We ran PBEsol on a Ga<sub>Al</sub> center in AlCuNi (space group I4mm) (1-in-9 replacement) and found that its density of states within about 0.4 eV of the Fermi level is 0.431 states/eV per atom.
When WAs<sub>2</sub> (1 0 0) (space group C2/m) (7.9 Å slab) is calculated with PBEsol, the surface energy is 1.39 J/m².
When Sn<sub>2</sub>HgAu<sub>9</sub> (1 0 0) (space group C2) (13.2 Å slab) is calculated with RPBE+D3 (remark: doubtful: it includes the strain energy of another functional's geometry), the surface energy is 1.19 J/m².
We ran PBE on a 2D form of MoS<sub>2</sub> (in-plane strain ε<sub>xx</sub> = ε<sub>yy</sub> = -2.4%) and found that its electron affinity is 4.02 eV.